Computed values

With MACE-MPA-0 (machine-learned potential), we obtain for Zn5SeTe4 [R3m] a Hill-averaged shear modulus G_H of 20.91 GPa, an E_VRH of 54.61 GPa, an elastic stiffness constant C11 of 80.61 GPa, an elastic stiffness constant C12 of 33.58 GPa, an elastic stiffness constant C13 of 26.71 GPa and an elastic stiffness constant C33 of 86.07 GPa.
With MACE-MPA-0 (machine-learned potential), we obtain for IrPd₂Rh [#12] a Hill-averaged shear modulus G_H of 104.8 GPa, an E_VRH of 274.1 GPa, a Poisson's ratio (Voigt–Reuss–Hill average) of 0.308, an aggregate compressional wave velocity V_P of 5.128 km/s, a shear sound speed (polycrystalline) of 2.701 km/s and a Debye temperature (elastic) of 367.2 K.
With MACE-MPA-0 (machine-learned potential), we obtain for NbIr3 [Pm-3m] a Hill-averaged shear modulus G_H of 202.3 GPa, an E_VRH of 514.5 GPa, an elastic stiffness constant C11 of 607.4 GPa, an elastic stiffness constant C12 of 259.0 GPa, an elastic stiffness constant C44 of 223.5 GPa and a Poisson's ratio (Voigt–Reuss–Hill average) of 0.271.
Calculations on RuPdGe2 [Pmc21] with PET-OMAD-S (machine-learned potential) yield a Hill-averaged shear modulus G_H of 76.34 GPa, an E_VRH of 198.3 GPa, a Poisson's ratio (Voigt–Reuss–Hill average) of 0.299, an aggregate compressional wave velocity V_P of 5.223 km/s, a shear sound speed (polycrystalline) of 2.799 km/s and a Debye temperature (elastic) of 377.1 K.
Calculations on Ba2AlNbO6 [P4/mmm] with PBE yield a Hill-averaged shear modulus G_H of 99.93 GPa, an E_VRH of 246.0 GPa, an elastic stiffness constant C11 of 288.9 GPa, an elastic stiffness constant C12 of 100.9 GPa and an elastic stiffness constant C13 of 100.0 GPa.
Calculations on B₄CrSc [#47] with MACE-MPA-0 (machine-learned potential) yield a Hill-averaged shear modulus G_H of 208.6 GPa and an E_VRH of 487.5 GPa.
With MACE-MPA-0 (machine-learned potential), we obtain for ordered Mg₀.₄Cd₀.₂Zn₀.₄Se [#160] a Hill-averaged shear modulus G_H of 18.68 GPa, an E_VRH of 49.59 GPa, an elastic stiffness constant C11 of 78.11 GPa, an elastic stiffness constant C12 of 35.09 GPa, an elastic stiffness constant C13 of 29.32 GPa and an elastic stiffness constant C33 of 86.61 GPa.
With MACE-MPA-0+D3(BJ) (machine-learned potential), we obtain for CdHgSe2 [Cm] a Hill-averaged shear modulus G_H of 10.54 GPa, an E_VRH of 29.25 GPa, a Poisson's ratio (Voigt–Reuss–Hill average) of 0.388, an aggregate compressional wave velocity V_P of 2.936 km/s, a shear sound speed (polycrystalline) of 1.258 km/s and a Debye temperature (elastic) of 137.2 K.
Calculations on ordered HgS₀.₆Se₀.₄ [#119] with PET-OMAD-S (machine-learned potential) yield a Hill-averaged shear modulus G_H of 13.58 GPa, an E_VRH of 37.60 GPa, an elastic stiffness constant C11 of 78.75 GPa, an elastic stiffness constant C12 of 33.83 GPa, an elastic stiffness constant C13 of 49.49 GPa and an elastic stiffness constant C33 of 62.33 GPa.
With PET-MAD-S 1.6 (machine-learned potential), we obtain for MoN₄Ti₂Zr [#160] a Hill-averaged shear modulus G_H of 110.1 GPa, an E_VRH of 287.0 GPa, an elastic stiffness constant C11 of 358.9 GPa, an elastic stiffness constant C12 of 134.2 GPa, an elastic stiffness constant C13 of 216.3 GPa and an elastic stiffness constant C33 of 361.2 GPa.
With PET-OMat-S (machine-learned potential), we obtain for CoFeNi₄Pt₂ [#47] a Hill-averaged shear modulus G_H of 94.84 GPa, an E_VRH of 237.9 GPa, a Poisson's ratio (Voigt–Reuss–Hill average) of 0.255, an aggregate compressional wave velocity V_P of 4.799 km/s, a shear sound speed (polycrystalline) of 2.754 km/s and a Debye temperature (elastic) of 394.8 K.
With PET-OMAD-S (machine-learned potential), we obtain for Rb₄Se₄Ti [#215] a Hill-averaged shear modulus G_H of 7.92 GPa, an E_VRH of 20.24 GPa, an elastic stiffness constant C11 of 30.48 GPa, an elastic stiffness constant C12 of 7.53 GPa and an elastic stiffness constant C44 of 6.16 GPa.
With PET-MAD-S 1.6 (machine-learned potential), we obtain for ordered Hf₀.₅Ti₀.₅N [#12] a Hill-averaged shear modulus G_H of 141.5 GPa, an E_VRH of 352.2 GPa, a Poisson's ratio (Voigt–Reuss–Hill average) of 0.245, an aggregate compressional wave velocity V_P of 6.508 km/s, a shear sound speed (polycrystalline) of 3.783 km/s and a Debye temperature (elastic) of 567.4 K.
Calculations on Ge₄PbSn₃ [#38] with SevenNet-0 (machine-learned potential) yield a Hill-averaged shear modulus G_H of 10.31 GPa and an E_VRH of 28.58 GPa.
Calculations on Au₄GeMg [#187] with SevenNet-l3i5 (machine-learned potential) yield a Hill-averaged shear modulus G_H of 5.13 GPa, an E_VRH of 15.14 GPa, an elastic stiffness constant C11 of 113.5 GPa, an elastic stiffness constant C12 of 104.0 GPa, an elastic stiffness constant C13 of 85.94 GPa and an elastic stiffness constant C33 of 116.0 GPa.
With PBE, we obtain for CuAu-I ordered InGaAs2 [P-4m2] (remark: doubtful: the run may have ended in a false, metastable or unconverged electronic or spin state) a Hill-averaged shear modulus G_H of 28.91 GPa, an E_VRH of 73.53 GPa, an elastic stiffness constant C11 of 93.59 GPa, an elastic stiffness constant C12 of 27.04 GPa, a Poisson's ratio (Voigt–Reuss–Hill average) of 0.272 and a Vickers hardness predicted by an empirical model of 4.366 GPa.